Q: What does MACE-MPA-0 (machine-learned potential) give for BaWPO6 (space group P312, #149) (remark: without LO-TO splitting)?
A: The highest zone-center phonon frequency is 734 cm-1.